Q: What does PET-MAD (a learned potential) give for a 3-fold supercell of the Σ11(113) copper boundary with S solute occupying the compressed lattice site?
A: The GB segregation energy E_seg per defect is -0.0514 eV and the volume expansion per unit boundary area is 0.581 Å.